At the SOGGA level, intermetallic NbPdCu₄ in F4̄3m, cubic shows a DOS near E_F (about ±0.4 eV) of 0.533 states/eV per atom.
According to WC, Pb₅SSe₂Te₂(100) surface in Immm, orthorhombic (t_film = 8.8 Å) has an ionization energy of 4.4 eV.